Within rev-vdW-DF2, the saddle point for N migration into the Mo(110) surface (the most weakly bound atom of an adsorbed layer of 10.7 N atoms/nm² (6 per cell), with the others left on the surface, between its most stable site on the surface and that up to 2.15 Å deep) (remark: the saddle leads to a state with another adatom moved) is found to have a largest atomic displacement in the host lattice caused by all the cell's nitrogen atoms together of 1.06 Å and a host deformation energy E_def (per cell, all N atoms combined) of 4.32 eV.
Within rev-vdW-DF2, the saddle point for H migration into the Rh(111) surface (the most weakly bound atom of an adsorbed layer of 10.6 H atoms/nm² (6 per cell), with the others left on the surface, between its most stable site up to 2.15 Å deep and that 2.15 to 4.3 Å deep) is found to have a largest atomic displacement in the host lattice caused by all the cell's hydrogen atoms together of 0.12 Å and a host deformation energy E_def (per cell, all H atoms combined) of 0.41 eV.